Calculated properties

silylated a-SiO₂ (OSiMe3: 2.1 nm⁻², OH: 2.1 nm⁻²), etch step (*O)3Si(OSi(CH3)3) + HF(g) → (*O)2SiF(OSi(CH3)3) + *OH (HF breaking the Si-O back bond), at the Si that starts bonded to O at 1.59, O at 1.61, O at 1.65 and O at 1.65 Å, whose 1.65 Å bond breaks, 1.45 nm² cell | r2SCAN+rVV10 (remark: one patch of a glass that a learned potential made; one site of one small amorphous model) | highest occupied level of the slab (before the step, relative to vacuum) -7.00 eV | lowest unoccupied level of the slab (before the step, relative to vacuum) -1.40 eV | change in the cell's outward dipole (at the transition state, from the surface before the step) -0.20 e Å